DD-RSH-CAM gives N in an interstitial position in carbon in Fd-3m, cubic a N–C nearest-neighbour bond length for charge +1 of 1.25 Å, a N–C nearest-neighbour bond length for charge 0 of 1.26 Å and a N–C nearest-neighbour bond length for charge -1 of 1.27 Å.